the gas-phase reaction Ru(EtCp)(dmpd) + NH3 → Ru(dmpd)(NH2) + EtCpH, dmpd: 2,4-dimethylpentadienyl
functional: PBE0-D3(BJ)
remark: not checked against measurements
ΔH_rxn at 298 K: 237.0 kJ/mol
entropy change of the reaction at 298 K and 1 bar: 54 J/(mol K)